First-principles data

2H-MoSe2 (P63/mmc) with a substitutional O_Se density of 6.7×10²⁰ cm⁻³ (2.08% of the Se sublattice) (neutral dopants periodically arranged in the layered bulk, cell fixed to the undoped r2SCAN+rVV10 one, spin-orbit interaction omitted) was studied in r2SCAN on r2SCAN+rVV10 geometries (remark: not checked against measurements), where its K→H conduction valley energy at fraction 0.25 relative to the conduction band edge (undoped host) equals 0.179 eV, its change upon doping in the energy offset from the CBM of the conduction valley at fractional position 0.25 on the path from K to H equals -0.047 eV, its Ev − Ev,K (undoped host) equals 0.322 eV and its variation with doping of the valence-band valley depth at K below the VB maximum equals 0.062 eV.
Within LAK on r2SCAN+rVV10 geometries, 2H-WSe2 (P63/mmc) with a substitutional Sb_Se density of 6.7×10²⁰ cm⁻³ (2.08% of the Se sublattice) (neutral dopants periodically arranged in the layered bulk, cell fixed to the undoped r2SCAN+rVV10 one, spin-orbit interaction omitted) (remark: not checked against measurements) is found to have a K→H conduction valley energy at fraction 0.25 relative to the conduction band edge (undoped host) of 0.262 eV, a change upon doping in the energy offset from the CBM of the conduction valley at fractional position 0.25 on the path from K to H of 0.020 eV, an Ev − Ev,K (undoped host) of 0.222 eV and a variation with doping of the valence-band valley depth at K below the VB maximum of -0.084 eV.
Within HSE06 on r2SCAN+rVV10 geometries, S-doped 2H-MoSe2 (P63/mmc, 6.25% of Se sites substituted, 2.0×10²¹ cm⁻³) (neutral dopants periodically arranged in the layered bulk, cell fixed to the undoped r2SCAN+rVV10 one, spin-orbit interaction omitted) (remark: not checked against measurements) is found to have a K→H conduction valley energy at fraction 0.25 relative to the conduction band edge (undoped host) of 0.171 eV, a change upon doping in the energy offset from the CBM of the conduction valley at fractional position 0.25 on the path from K to H of -0.053 eV, an Ev − Ev,K (undoped host) of 0.274 eV and a variation with doping of the valence-band valley depth at K below the VB maximum of 0.034 eV.
Cl-doped 2H-MoSe2 (P63/mmc, 6.25% of Se sites substituted, 2.0×10²¹ cm⁻³) (no SOC, bulk layered, periodic neutral dopants at the undoped r2SCAN+rVV10 lattice constants, 3m site) was studied in TASK on r2SCAN+rVV10 geometries (remark: not checked against measurements; another form is close in energy, and other methods may prefer it; its carriers are neither clearly free nor bound), where its K→H conduction valley energy at fraction 0.25 relative to the conduction band edge (undoped host) equals 0.032 eV, its Ev − Ev,K (undoped host) equals 0.330 eV and its variation with doping of the valence-band valley depth at K below the VB maximum equals -0.032 eV.